First-principles data

r2SCAN+rVV10 + harmonic transition-state theory on rescaled r2SCAN geometries and vibrations run on tungsten monocarbide (WC) [P-6m2, no. 187], migration of the B interstitial, B replacing and ejecting C, fastest direction in the (001) plane, under 1 bar B2H6 + 1 bar H2, assuming dilute solution and no compound (remark: not checked against measurements; a lower path may have been missed) finished: log10 permeability in atoms/(m·s) at 100 °C = -42.8
PBEsol + harmonic transition-state theory on rescaled r2SCAN geometries and vibrations run on platinum (Pt) [Fm-3m, no. 225], migration of the Br interstitial, p(Br2) = 1 bar, dilute-solution approximation, compound formation neglected (remark: not checked against measurements; run without spin, though r2SCAN would give the crystal moments; the small cell strains the interstitial, raising its energy; the small cell strains the saddle, raising its energy) finished: log10 permeability in atoms/(m·s) at 100 °C = -83.0, log10 permeability in atoms/(m·s) at 400 °C = -38.3, log10 permeability in atoms/(m·s) at 800 °C = -17.5
r2SCAN+rVV10 + harmonic transition-state theory on rescaled r2SCAN geometries and vibrations run on gold (Au) [Fm-3m, no. 225], migration of the Cl interstitial, exposed to HCl and H2 at 1 bar each, extrapolated from infinite dilution, ignoring compound formation (remark: not checked against measurements; the small cell strains the interstitial, raising its energy; the small cell strains the saddle, raising its energy; the barrier differs much at the rougher settings that chose the path) finished: log10 permeability in atoms/(m·s) at 100 °C = -40.5, log10 permeability in atoms/(m·s) at 400 °C = -14.4, log10 permeability in atoms/(m·s) at 800 °C = -2.2
r2SCAN+rVV10 + harmonic transition-state theory on rescaled r2SCAN geometries and vibrations run on moly disilicide (MoSi2) [I4/mmm, no. 139], migration of the Cl interstitial, mechanism: Cl kicks out Si en route, direction: fastest within (001), gas: 1 bar Cl2, dilute limit, no compound formed (remark: not checked against measurements; one saddle of the network is mostly a move of host atoms, with an assumed prefactor) finished: log10 permeability in atoms/(m·s) at 100 °C = -109.6, log10 permeability in atoms/(m·s) at 400 °C = -52.7, log10 permeability in atoms/(m·s) at 800 °C = -26.3
r2SCAN + harmonic transition-state theory run on rhodium monosilicide (RhSi) [Pnma, no. 62], migration of the Ar interstitial, ground state Ar on a Si site with the Si ejected, along the fast axis [010], p(Ar) = 1 bar, ideal dilute solution, compound formation neglected (remark: not checked against measurements; the small cell strains the interstitial, raising its energy; the small cell strains the saddle, raising its energy; one saddle of the network is mostly a move of host atoms, with an assumed prefactor; a lower path may have been missed) finished: log10 permeability in atoms/(m·s) at 100 °C = -129.9, log10 permeability in atoms/(m·s) at 400 °C = -65.3, log10 permeability in atoms/(m·s) at 800 °C = -35.4
r2SCAN + harmonic transition-state theory run on niobium trialuminide (NbAl3) [I4/mmm, no. 139], migration of the P interstitial, along the fastest axis, parallel to the (001) plane, PH3 and H2 partial pressures of 1 bar each, dilute-solution approximation, compound formation neglected (remark: not checked against measurements) finished: log10 permeability in atoms/(m·s) at 100 °C = -41.7, log10 permeability in atoms/(m·s) at 400 °C = -12.7, log10 permeability in atoms/(m·s) at 800 °C = 0.9
PBEsol + harmonic transition-state theory on rescaled RPBE geometries and vibrations run on Ni [Fm-3m], P migration by the interstitial mechanism, ferromagnetic, under 1 bar each of PH3 and H2, as if the solution stayed dilute and no compound formed (remark: not checked against measurements) finished: log10 permeability in atoms/(m·s) at 100 °C = -5.6, log10 permeability in atoms/(m·s) at 400 °C = 7.5, log10 permeability in atoms/(m·s) at 800 °C = 13.7
PBEsol + harmonic transition-state theory on rescaled r2SCAN geometries and vibrations run on TiAl3 [I4/mmm], S migration by the interstitial mechanism, in the fastest direction, within the (001) plane, under 1 bar of S2, as if the solution stayed dilute and no compound formed (remark: not checked against measurements; one saddle of the network is mostly a move of host atoms, with an assumed prefactor) finished: log10 permeability in atoms/(m·s) at 100 °C = -4.8, log10 permeability in atoms/(m·s) at 400 °C = 4.9, log10 permeability in atoms/(m·s) at 800 °C = 9.4
r2SCAN + harmonic transition-state theory run on vanadium(III) nitride (VN) [P-6m2, no. 187], migration of the Cl interstitial, in its stable configuration Cl displaces N and occupies its site, along [001], where diffusion is fastest, HCl and H2 partial pressures of 1 bar each, dilute limit assumed, compound formation neglected (remark: not checked against measurements; the lowest interstitial has a host atom off its site, which may take a high barrier to reach; in the undisturbed crystal it would dissolve less, bind to vacancies much more strongly and perhaps move faster; the small cell strains the interstitial, raising its energy; the small cell strains the saddle, raising its energy; one saddle of the network is mostly a move of host atoms, with an assumed prefactor; a lower path may have been missed) finished: log10 permeability in atoms/(m·s) at 100 °C = -181.9, log10 permeability in atoms/(m·s) at 400 °C = -93.4, log10 permeability in atoms/(m·s) at 800 °C = -52.1
RPBE + harmonic transition-state theory on rescaled r2SCAN geometries and vibrations run on titanium monosilicide (TiSi) [Pnma, no. 62], migration of the S interstitial, along [010], where transport is fastest, 1 bar S2 atmosphere, treated as an ideal dilute solution without compound formation (remark: not checked against measurements) finished: log10 permeability in atoms/(m·s) at 100 °C = -35.5, log10 permeability in atoms/(m·s) at 400 °C = -12.0, log10 permeability in atoms/(m·s) at 800 °C = -1.1
PBEsol + harmonic transition-state theory on rescaled r2SCAN geometries and vibrations run on titanium disilicide (TiSi2) [Fddd, no. 70], migration of the Ar interstitial, at rest Ar takes a site of Si and pushes that atom out, with a the shortest axis and c the longest, in the fastest direction, along [001], under 1 bar of Ar, as if the solution stayed dilute and no compound formed (remark: not checked against measurements; the small cell strains the interstitial, raising its energy; the small cell strains the saddle, raising its energy; one saddle of the network is mostly a move of host atoms, with an assumed prefactor; an unconverged hop may be higher; a lower path may have been missed) finished: log10 permeability in atoms/(m·s) at 100 °C = -112.6, log10 permeability in atoms/(m·s) at 400 °C = -55.9, log10 permeability in atoms/(m·s) at 800 °C = -29.6
r2SCAN+rVV10 + harmonic transition-state theory on rescaled r2SCAN geometries and vibrations run on tungsten silicide (WSi2) [I4/mmm, no. 139], migration of the Cl interstitial, along the fastest axis, parallel to the (001) plane, HCl and H2 partial pressures of 1 bar each, dilute-solution approximation, compound formation neglected (remark: not checked against measurements) finished: log10 permeability in atoms/(m·s) at 100 °C = -135.6, log10 permeability in atoms/(m·s) at 400 °C = -67.5, log10 permeability in atoms/(m·s) at 800 °C = -35.9
r2SCAN + harmonic transition-state theory run on Ni3Al [Pm-3m], P migration by the interstitial mechanism, on the way P takes a site of Ni and pushes that atom out, under 1 bar each of PH3 and H2, as if the solution stayed dilute and no compound formed (remark: not checked against measurements; run without spin, though r2SCAN would give the crystal moments) finished: log10 permeability in atoms/(m·s) at 100 °C = -5.3, log10 permeability in atoms/(m·s) at 400 °C = 7.4
PBEsol + harmonic transition-state theory on rescaled r2SCAN geometries and vibrations run on Ta4N3 [I4/mmm, no. 139], migration of the F interstitial, F pushing N off its site, fastest, nearly isotropic direction, partial pressures of HF and H2 both 1 bar, treated as dilute with compound formation neglected (remark: not checked against measurements) finished: log10 permeability in atoms/(m·s) at 100 °C = -58.1, log10 permeability in atoms/(m·s) at 400 °C = -24.2, log10 permeability in atoms/(m·s) at 800 °C = -8.5
PBEsol + harmonic transition-state theory on rescaled r2SCAN geometries and vibrations run on Ru2Al3 [I4/mmm, no. 139], migration of the Br interstitial, (001) in-plane, fastest direction overall, Br2 gas at 1 bar, extrapolated from infinite dilution assuming no compound forms (remark: not checked against measurements; the small cell strains the interstitial, raising its energy; the small cell strains the saddle, raising its energy; reaching this path from the most stable site may cost more) finished: log10 permeability in atoms/(m·s) at 100 °C = -87.7, log10 permeability in atoms/(m·s) at 400 °C = -41.0, log10 permeability in atoms/(m·s) at 800 °C = -19.3
r2SCAN + harmonic transition-state theory run on elemental tantalum (Ta) [Im-3m, no. 229], migration of the N interstitial, exposed to NH3 and H2 at 1 bar each, extrapolated from infinite dilution, ignoring compound formation (remark: this method missed its lab check on diffusivities; beyond the dilute limit, so only a formal value) finished: log10 permeability in atoms/(m·s) at 100 °C = 34.2, log10 permeability in atoms/(m·s) at 400 °C = 29.6, log10 permeability in atoms/(m·s) at 800 °C = 27.6
r2SCAN + harmonic transition-state theory run on RhAl [Pm-3m], Br migration by the interstitial mechanism, under 1 bar each of HBr and H2, as if the solution stayed dilute and no compound formed (remark: not checked against measurements; the small cell strains the interstitial, raising its energy; the small cell strains the saddle, raising its energy) finished: log10 permeability in atoms/(m·s) at 100 °C = -128.2, log10 permeability in atoms/(m·s) at 400 °C = -63.5, log10 permeability in atoms/(m·s) at 800 °C = -33.4
RPBE + harmonic transition-state theory run on Fe [Im-3m], Cl migration by the interstitial mechanism, ferromagnetic, under 1 bar each of HCl and H2, as if the solution stayed dilute and no compound formed (remark: not checked against measurements; the small cell strains the interstitial, raising its energy; the small cell strains the saddle, raising its energy) finished: log10 permeability in atoms/(m·s) at 100 °C = -62.5, log10 permeability in atoms/(m·s) at 400 °C = -27.0, log10 permeability in atoms/(m·s) at 800 °C = -10.4
PBEsol + harmonic transition-state theory on rescaled r2SCAN geometries and vibrations run on niobium disilicide (NbSi2) [P6_222, no. 180], migration of the O interstitial, (001) in-plane, fastest direction overall, O2 gas at 1 bar, extrapolated from infinite dilution assuming no compound forms (remark: not checked against measurements; reaching this path from the most stable site may cost more) finished: log10 permeability in atoms/(m·s) at 400 °C = 16.2, log10 permeability in atoms/(m·s) at 800 °C = 16.6
r2SCAN + harmonic transition-state theory run on wolfram (W) [Pm-3n, no. 223], migration of the Br interstitial, p(Br2) = 1 bar, dilute-solution approximation, compound formation neglected (remark: not checked against measurements; the small cell strains the saddle, raising its energy) finished: log10 permeability in atoms/(m·s) at 100 °C = -117.9, log10 permeability in atoms/(m·s) at 400 °C = -57.7, log10 permeability in atoms/(m·s) at 800 °C = -29.7
RPBE + harmonic transition-state theory on rescaled r2SCAN geometries and vibrations run on TaN [P-6m2], Ar migration by the interstitial mechanism, at rest Ar takes a site of N and pushes that atom out, in the fastest direction, along [001], under 1 bar of Ar, as if the solution stayed dilute and no compound formed (remark: not checked against measurements; the small cell strains the interstitial, raising its energy; a lower, broken-up form of the interstitial isn't counted; the small cell strains the saddle, raising its energy; a lower path may have been missed; reaching this path from the most stable site may cost more) finished: log10 permeability in atoms/(m·s) at 100 °C = -245.6, log10 permeability in atoms/(m·s) at 400 °C = -129.4, log10 permeability in atoms/(m·s) at 800 °C = -75.6
r2SCAN+rVV10 + harmonic transition-state theory on rescaled r2SCAN geometries and vibrations run on dinickel silicide (Ni2Si) [Pnma, no. 62], migration of the P interstitial, in its stable configuration P displaces Si and occupies its site, along [010], where diffusion is fastest, PH3 and H2 partial pressures of 1 bar each, dilute limit assumed, compound formation neglected (remark: not checked against measurements; the lowest interstitial has a host atom off its site, which may take a high barrier to reach; in the undisturbed crystal it would dissolve less, bind to vacancies more strongly and perhaps move faster; the small cell strains the saddle, raising its energy; reaching this path from the most stable site may cost more) finished: log10 permeability in atoms/(m·s) at 100 °C = -31.0, log10 permeability in atoms/(m·s) at 400 °C = -7.0, log10 permeability in atoms/(m·s) at 800 °C = 4.4
r2SCAN + harmonic transition-state theory run on W2C [P-31m], F migration by the interstitial mechanism, in the fastest direction, within the (001) plane, under 1 bar of F2, as if the solution stayed dilute and no compound formed (remark: not checked against measurements; reaching this path from the most stable site may cost more) finished: log10 permeability in atoms/(m·s) at 100 °C = 0.9, log10 permeability in atoms/(m·s) at 400 °C = 8.5, log10 permeability in atoms/(m·s) at 800 °C = 12.1
r2SCAN+rVV10 + harmonic transition-state theory on rescaled r2SCAN geometries and vibrations run on tungsten mononitride (WN) [Pm-3m, no. 221], migration of the S interstitial, lowest-energy state has S occupying a N site with that N displaced, S2 partial pressure 1 bar, assuming dilute solution and no compound (remark: not checked against measurements; the lowest interstitial has a host atom off its site, which may take a high barrier to reach; in the undisturbed crystal it would dissolve less, bind to vacancies more strongly and perhaps move faster; one saddle of the network is mostly a move of host atoms, with an assumed prefactor; a lower path may have been missed) finished: log10 permeability in atoms/(m·s) at 100 °C = -74.8, log10 permeability in atoms/(m·s) at 400 °C = -33.9, log10 permeability in atoms/(m·s) at 800 °C = -14.8
RPBE + harmonic transition-state theory on rescaled r2SCAN geometries and vibrations run on dipalladium silicide (Pd2Si) [P-62m, no. 189], migration of the Cl interstitial, Cl pushing Pd off its site, fastest, nearly isotropic direction, partial pressures of HCl and H2 both 1 bar, treated as dilute with compound formation neglected (remark: not checked against measurements; the whole cell distorts at a saddle, so it may depend much on the cell's size; the small cell strains the saddle, raising its energy; the barrier within one plane is at rougher settings; one hop wasn't confirmed by a DFT saddle, so a barrier may be higher; a lower path may have been missed) finished: log10 permeability in atoms/(m·s) at 100 °C = -53.1, log10 permeability in atoms/(m·s) at 400 °C = -21.8, log10 permeability in atoms/(m·s) at 800 °C = -6.9
r2SCAN+rVV10 + harmonic transition-state theory on rescaled r2SCAN geometries and vibrations run on IrAl [Pm-3m, no. 221], migration of the He interstitial, helium pressure of 1 bar, dilute limit assumed, ignoring compound formation (remark: not checked against measurements; the real crystal is probably full of vacancies, unlike this ideal one) finished: log10 permeability in atoms/(m·s) at 100 °C = -76.4, log10 permeability in atoms/(m·s) at 400 °C = -34.8, log10 permeability in atoms/(m·s) at 800 °C = -15.5
PBEsol + harmonic transition-state theory on rescaled r2SCAN geometries and vibrations run on vanadium(IV) carbide (VC) [Fm-3m, no. 225], migration of the O interstitial, lowest-energy state has O occupying a C site with that C displaced, O2 partial pressure 1 bar, assuming dilute solution and no compound (remark: not checked against measurements; run without spin, though r2SCAN would give the crystal moments; a lower path may have been missed) finished: log10 permeability in atoms/(m·s) at 100 °C = -36.6, log10 permeability in atoms/(m·s) at 400 °C = -12.0, log10 permeability in atoms/(m·s) at 800 °C = -0.5
r2SCAN + harmonic transition-state theory run on titanium(IV) carbide (TiC) [Fm-3m, no. 225], migration of the Ar interstitial, ground state Ar on a C site with the C atom pushed out, 1 bar Ar, dilute limit, no compound formation (remark: not checked against measurements; the lowest interstitial has a host atom off its site, which may take a high barrier to reach; the small cell strains the saddle, raising its energy; a lower path may have been missed) finished: log10 permeability in atoms/(m·s) at 100 °C = -185.3, log10 permeability in atoms/(m·s) at 400 °C = -95.3, log10 permeability in atoms/(m·s) at 800 °C = -53.5
r2SCAN + harmonic transition-state theory run on TiAlN2 [I4_1/amd, no. 141], migration of the I interstitial, I replacing N at rest, the N atom expelled, fastest in-plane direction of (001), 1 bar HI + 1 bar H2, ideal dilute solution, no compound phase (remark: not checked against measurements; the small cell strains the interstitial, raising its energy; the small cell strains the saddle, raising its energy; one saddle of the network is mostly a move of host atoms, with an assumed prefactor; a lower path may have been missed; reaching this path from the most stable site may cost more) finished: log10 permeability in atoms/(m·s) at 100 °C = -236.9, log10 permeability in atoms/(m·s) at 400 °C = -124.2, log10 permeability in atoms/(m·s) at 800 °C = -71.8
PBEsol + harmonic transition-state theory on rescaled r2SCAN geometries and vibrations run on Ti2AlN [P6_3/mmc, no. 194], migration of the Cl interstitial, (001) in-plane, fastest direction overall, Cl2 gas at 1 bar, extrapolated from infinite dilution assuming no compound forms (remark: not checked against measurements; one saddle of the network is mostly a move of host atoms, with an assumed prefactor) finished: log10 permeability in atoms/(m·s) at 100 °C = -25.2, log10 permeability in atoms/(m·s) at 400 °C = -6.3, log10 permeability in atoms/(m·s) at 800 °C = 2.6
PBEsol + harmonic transition-state theory on rescaled r2SCAN geometries and vibrations run on RuO2 [P42/mnm], He migration by the interstitial mechanism, in the fastest direction, along [001], under 1 bar of He, as if the solution stayed dilute and no compound formed (remark: not checked against measurements; run without spin, though r2SCAN would give the crystal moments; rough, as the barrier is comparable to kT) finished: log10 permeability in atoms/(m·s) at 100 °C = -14.2, log10 permeability in atoms/(m·s) at 400 °C = -0.8, log10 permeability in atoms/(m·s) at 800 °C = 5.3
r2SCAN + harmonic transition-state theory run on V2AlC [P63/mmc], N migration by the interstitial mechanism, in the fastest direction, within the (001) plane, under 1 bar each of NH3 and H2, as if the solution stayed dilute and no compound formed (remark: not checked against measurements; one saddle of the network is mostly a move of host atoms, with an assumed prefactor; beyond the dilute limit, so only a formal value) finished: log10 permeability in atoms/(m·s) at 100 °C = -2.4, log10 permeability in atoms/(m·s) at 400 °C = 9.2, log10 permeability in atoms/(m·s) at 800 °C = 14.7